First-principles data

With PBEsol, we obtain for TaRh (P4/mmm) a bulk elastic modulus of 262 GPa.
Calculations on Al5As2P3 (R3m) with PET-OMat-S (machine-learned potential) yield a bulk elastic modulus of 76 GPa.
Calculations on SrCaNCl (R3m) with PBEsol yield a bulk elastic modulus of 58 GPa.
With PBEsol, we obtain for ordered Cs0.25Rb0.25Na0.5Br0.25Cl0.75 (Cm) a bulk elastic modulus of 17 GPa.